Computed values

Q: What does HSE06 give for Ag2 O3 (Fdd2)?
A: The lattice thermal conductivity along the most conductive direction at 300 K from the Boltzmann transport equation with HSE06 is 42.55 W/m·K and the HSE06 isotope effect P = κ_pure/κ_nat − 1 on the lattice thermal conductivity at 300 K is 2.2 %.